{"formula": "Br4KOOs", "sg": "C2/m, monoclinic", "xc": "HSE06+D3(BJ)", "DOS near EF (about ±0.2 eV) [states/eV per atom]": 0.066, "near-EF spin polarization [%]": 81.26, "highest spin moment of any atom [Bohr magnetons]": 0.419}
{"formula": "MnFe8Co3Ni4", "sg": "P4mm", "xc": "PBEsol", "remark": "doubtful", "heat of formation [eV atom⁻¹]": 0.00}
{"formula": "KMnCl3", "sg": "P-1", "case": "neutral Mn vacancy, 30-atom cell", "xc": "HISS", "calculated maximum gap around the Fermi energy [eV]": 2.375, "calculated energy of the lowest unoccupied state relative to the highest occupied state [eV]": 1.901, "cell spin magnetic moment [Bohr magnetons]": 3, "highest spin moment of any atom [Bohr magnetons]": 4.514}
{"formula": "GeSSe", "sg": "Pc, monoclinic", "xc": "r2SCAN+D3(BJ)", "electron effective mass m* [m₀]": 0.63}
{"formula": "cobalt silicide (Co2Si)", "sg": "Pnma, orthorhombic", "case": "Si-site Fe, 1 in every 8 substituted", "xc": "SOGGA", "DOS near EF (about ±0.4 eV) [states/eV per atom]": 0.987, "near-EF spin polarization [%]": -12.65, "cell spin magnetic moment [Bohr magnetons]": 10.99, "highest spin moment of any atom [Bohr magnetons]": 2.558}
{"formula": "Zr-Zn compound Zr2Zn3", "sg": "P4/mbm, tetragonal", "xc": "LDA", "remark": "doubtful: it includes the strain energy of another functional's geometry", "heat of formation [eV atom⁻¹]": -0.29}
{"formula": "cesium zinc arsenide (CsZnAs)", "sg": "C2/m, monoclinic", "case": "(010) surface plane, slab thickness = 10.4 Å", "xc": "PBEsol", "electron affinity χ [eV]": 2.50}
{"formula": "Ca-Mg-Rh compound Ca8Mg2Rh", "sg": "C2/m, monoclinic", "xc": "r2SCAN-L", "remark": "doubtful: it includes the strain energy of another functional's geometry", "heat of formation [eV atom⁻¹]": -0.10}
{"formula": "W-Pd-Sn compound WPd12Sn3", "sg": "P4/mmm, tetragonal", "case": "neutral W antisite on the Sn site (site 2 of 2), pure-element reservoirs, 32-atom supercell", "xc": "r2SCAN+SOC", "remark": "doubtful: it includes the strain energy of another functional's geometry", "ΔEf [eV]": 2.98}
{"formula": "In5NAs3Sb", "sg": "Cm", "xc": "r2SCAN", "DOS near EF (about ±0.4 eV) [states/eV per atom]": 0.084}
{"formula": "Fe-Pt-Ni compound Fe2PtNi5", "sg": "R3m, rhombohedral", "case": "Fe-site Ru (next to 6 Fe and 6 Ni), doped with 12.5% ruthenium", "xc": "BEEF-vdW", "DOS near EF (about ±0.4 eV) [states/eV per atom]": 1.246, "near-EF spin polarization [%]": -54.69, "cell spin magnetic moment [Bohr magnetons]": 33.59, "highest spin moment of any atom [Bohr magnetons]": 2.765}
{"formula": "MgZrPd", "sg": "P31m", "case": "neutral B interstitial, 27-atom cell", "xc": "HISS", "remark": "doubtful: the average over energy may be far from the value at the Fermi level itself, and can even change the other way", "DOS near EF (about ±0.4 eV) [states/eV per atom]": 0.583}
{"formula": "O4SiZr", "sg": "I41/amd, tetragonal", "case": "Si-site B, 1 in every 8 substituted", "xc": "LDA", "remark": "doubtful: it includes the strain energy of another functional's geometry", "substitution energy E_sub [eV]": 3.82}
{"formula": "AsCd3I3", "sg": "Pm, monoclinic", "case": "Cd-site Zn (site 3 of 3), 1 in every 12 substituted", "xc": "HSE06", "calculated maximum gap around the Fermi energy [eV]": 1.878, "calculated energy of the lowest unoccupied state relative to the highest occupied state [eV]": 1.878}
{"formula": "Y-Ru-Ga compound Y3Ru3Ga8", "sg": "C2/m, monoclinic", "case": "Ru-site Cu (4-fold site), 1 in every 6 substituted", "xc": "r2SCAN", "length of lattice vector a [Å]": 13.15, "unit-cell parameter b [Å]": 9.586, "lattice parameter c [Å]": 4.180, "average nearest-neighbor distance at the 4-coordinate dopant site [Å]": 2.543, "per-atom volume change ΔV/V0 [%]": -0.815}
{"formula": "rubidium titanium oxide (Rb2Ti6O13)", "sg": "C2/m, monoclinic", "case": "neutral vacancy on the Ti sublattice (site 1 of 3), supercell size: 42 atoms", "xc": "GAM", "cell spin magnetic moment [Bohr magnetons]": 2, "highest spin moment of any atom [Bohr magnetons]": 0.838}